Calculated properties

compound & symmetry & functional & remark & formation energy referenced to the R3 phases of KLiTa$_{2}$O$_{6}$ and KLiNb$_{2}$O$_{6}$ [meV/atom] \\
\hline
KLiTaNbO$_{6}$ & R3, #146 & DFT (r2SCAN) & doubtful: the cell and its end members may not have kept one structure & 3.763 \\